Calculated properties

We ran DFT (r2SCAN) on In5Ga2As7 (space group P1) and found that its lattice constant a is 4.226 Å, its lattice parameter b is 7.323 Å and its cell length c is 12.70 Å.

When a neutral Fe-on-Y antisite in LaY2Fe9 (space group R-3m) (36-atom cell) is calculated with WC, the DOS near EF (about ±0.4 eV) is 1.024 states/eV per atom, the spin polarisation of the electronic states near the Fermi level is -27.07 %, the net spin magnetic moment per cell is 55.88 μB and the maximum site-projected spin moment is 2.850 μB.

When the neutral Y vacancy (V_{Y}) in Mg2 Pd4 Sn1 Y1 (space group No. 166) (supercell size: 32 atoms, reference: pure elements) is calculated with PET-OMAD-S (machine-learned potential), the formation energy is 2.92 eV.

We ran MACE-MPA-0 (machine-learned potential) on the (100) surface of Sr3BiS4 (space group I4/mmm) (9.0 Å film) and found that its surface energy γ is 0.29 J/m^2.

We ran DFT (r2SCAN) on Au3 Cu4 In1 Sn8 (space group No. 156) and found that its lattice constant a is 4.211 Å and its cell length c is 22.64 Å.

We ran MS0 on the neutral Pt vacancy (V_{Pt}) (next to 4 Ge) in Ge1 Nb1 Pt1 (space group No. 11) (36-site supercell) and found that its DOS near EF (about ±0.4 eV) is 0.538 states/eV per atom.

We ran hybrid DFT (HSE06) on a P dopant on an O site (P_{O}) (site 1 of 2) in C4 O4 Ru1 (space group No. 72) (site fraction 1/16) and found that its calculated widest DOS gap near the Fermi level EF is 2.485 eV and its calculated energy gap between occupied and unoccupied states is 0.000 eV.

We ran DFT (r2SCAN) on As1 Cu1 Fr1 (space group No. 12) and found that its heat of formation is -0.34 eV/atom.

We ran DFT (r2SCAN) on the (100) surface of V2PtSi2 (space group P4/mbm) (12.4 Å film) (remark: doubtful) and found that its work function Φ is 4.08 eV.

We ran DFT (r2SCAN) on a neutral Hf interstitial (Hf_{i}) in C1 Hf2 Sn1 (space group No. 166) (28-site supercell) and found that its largest displacement of a host atom is 1.872 Å.

When N substituting for O (site 1 of 3) in CaRuBi2O8 (space group P2/m) (1 in 16) is calculated with rVV10 (remark: doubtful: it includes the strain energy of another functional's geometry), the energy of substitution is 4.45 eV.

When a neutral Sn-on-Ge antisite defect (Sn_{Ge}) (site 3 of 8) in Ge4 Si1 Sn1 (space group No. 1) (24-site supercell) is calculated with DFT (r2SCAN), the DOS near EF (about ±0.4 eV) is 0.033 states/eV per atom.